{"formula": "hydroxylated monoclinic ZrO2(-111), with 4.5 bridging OH per nm²", "case": "surface Zr atom (bonded to 6 O, and to N of the adsorbate; 1.5 Å below the adsorbate-free surface's top heavy atom) beside intact adsorbed SiH(NMe2)3, coverage 0.75 per nm²", "xc": "r²SCAN ΔSCF on r²SCAN+rVV10 geometries", "remark": "its lab check passed, but had no case like this; a bond of the surface opens; less sure for a transition metal in a compound", "core-level Zr 3d5/2 binding-energy shift (relative to the substrate's own line) [eV]": -0.18, "initial-state part of the Zr 3d5/2 shift (relative to the substrate's own line) [eV]": -0.21, "final-state (screening) part of the Zr 3d5/2 shift (relative to the substrate's own line) [eV]": 0.03}
{"formula": "dehydrated a-SiO2 surface carrying free OH groups (1.4 per nm²) alongside strained, exposed Si atoms", "case": "Zr atom (bonded to 4 N, and to O of the surface) of intact adsorbed Zr(NEtMe)4, θ = 0.69 nm⁻²", "xc": "r²SCAN ΔSCF on r²SCAN+rVV10 geometries", "remark": "not checked against measurements; one small patch, and a learned potential made the glass; the surface is metastable, as it has a lower form; at best metastable, as a reacted form is lower; less sure for a transition metal in a compound", "core-level Zr 3d5/2 binding-energy shift (relative to Zr bonded to 4 N in gaseous Zr(NEtMe)4) [eV]": 1.03, "initial-state part of the Zr 3d5/2 shift (relative to Zr bonded to 4 N in gaseous Zr(NEtMe)4) [eV]": 1.61, "final-state (screening) part of the Zr 3d5/2 shift (relative to Zr bonded to 4 N in gaseous Zr(NEtMe)4) [eV]": -0.58}